1. Rb2CaBr2I2 (space group I4/mmm, no. 139): SevenNet-0 (machine-learned potential) incompressibility 13 GPa